DFT results

Task: estimate the r²SCAN+rVV10 result for CdHoFrSe$_3$ in Cmcm.
Answer: a-axis hole effective mass 0.36 m0, c-axis hole effective mass 1.3 m0 and b-axis hole mass m$_h$,b 4.7 m0

Q: What does DFT (r2SCAN) give for KVO2F2 in P21/m?
A: The electronic band gap at the r2SCAN level without SOC is 2.36 eV.

Q: What does DFT (r2SCAN) give for Au$_6$SrSi in R$\bar{3}$m?
A: The elastic constant C$_{11}$ is 151 GPa, the elastic constant C$_{12}$ is 87.2 GPa, the elastic constant C$_{13}$ is 75.4 GPa, the elastic constant C$_{33}$ is 112 GPa, the elastic constant C$_{44}$ is 0.5 GPa and the elastic constant C$_{14}$ is -1.9 GPa.

Task: estimate the DFT (r2SCAN) result for CsAgPb2F8 in P2/m.
Answer: shortest Ag–F distance 2.05 Å, shortest Pb–F distance 2.28 Å and shortest Cs–F distance 3.08 Å

Task: estimate the r²SCAN+U+rVV10 result for TiCdRbCl$_6$ in Cc.
Answer: effective density of states at the valence band edge at room temperature 5.3e+20 cm^-3, valence-band separation E$_{v1}$ − E$_{v2}$ within the VBM spin channel 0.00 eV and separation of the valence-band edges of the two spin channels 1.63 eV

Q: What does DFT (r2SCAN) give for Ta$_4$AgS$_8$ in P6$_3$/mmc?
A: The mean atomic volume is 20 Å³/atom.

Q: What does r²SCAN+U shifted to the HSE06 gap give for CoTi4(PO4)6 in R-3?
A: The long-wavelength limit of the optical refractive index n$_∞$ is 1.83, the ε$_∞$ is 3.35, the n at 589 nm is 1.88, the optical anisotropy Δn in the long-wavelength limit is 0.010, the optical birefringence at 589 nm is 0.014 and the Abbe number is 24.

Task: estimate the r²SCAN+rVV10 result for C$_{10}$H$_7$ClO in Pna2$_1$.
Answer: c-axis hole effective mass 3.5 m0, b-axis hole mass m$_h$,b 14 m0 and a-axis hole effective mass 32 m0

Task: estimate the hybrid DFT (HSE06) result for SrFe2Cl8 in C2/c.
Answer: maximum absolute site-projected moment within Fe spheres 3.90 μ_B and maximum absolute site-projected moment within Cl spheres 0.19 μ_B

Task: estimate the DFT (r2SCAN) result for GaZnTm in P6$_3$/mmc.
Answer: unscreened Drude plasma energy 4.25 eV, lowest unscreened intraband plasma energy over electric-field directions 2.94 eV, energy of the lowest plasmon mode 14.29 eV, −ε$_1$/ε$_2$ at 633 nm 0.47, fraction of incident sunlight absorbed by an opaque specimen 42 % and visible light transmission (VLT) through a 10 nm film 38 %

Task: estimate the DFT (r2SCAN) result for Ag$_2$CaGe in P4/nmm.
Answer: DOS(E$_F$) 0.065 per eV per atom

Task: estimate the DFT (r2SCAN) result for KTlBaF6 in P-31c.
Answer: formation energy -2.9 eV/atom

Task: estimate the r²SCAN+rVV10 result for ZrKRbBr$_6$ in P$\bar{3}$1c.
Answer: ab-plane effective electron mass 16 m0 and electron m* (∥ c) 13 m0

Task: estimate the r²SCAN shifted to the HSE06 gap result for La(SO4)Cl in P21/c.
Answer: RI at 589 nm (vibration direction 27° from a) 1.75, refractive index (589 nm, 51° from c) 1.75 and real part of the refractive index for E ∥ b at 589 nm 1.78

Task: estimate the DFT (r2SCAN) result for RhCoNb in Cmcm.
Answer: elastic constant C$_{44}$ 137 GPa, elastic constant C$_{55}$ 84.2 GPa and elastic constant C$_{66}$ 86.9 GPa

Task: estimate the r²SCAN+rVV10 result for Pa$_2$SrSe$_5$ in I4/mcm.
Answer: mean Bader effective charge Q$_B$ of Sr 1.56 e, mean Bader effective charge Q$_B$ of Pa 1.97 e and mean Bader effective charge Q$_B$ of Se -1.10 e